DFT results

Crystal & Symmetry & Case & Functional & Theoretical lowest direct band-gap energy E_dir [eV] & experimental value \\
\hline
ScInSSe & R3m, rhombohedral & - & HSE06 & 1.995 & - \\
Sr2STe & R-3m, rhombohedral & at the lattice parameters of Ba2STe & LDA & 1.954 & - \\
TlPF6 & R-3m & - & QSGW & 10.68 & - \\
MgCu2SiS4 & I-42m, tetragonal & - & LDA & 1.741 & MgCu2SiS4 (orthorhombic, Pmn21): band gap 3.2 eV \\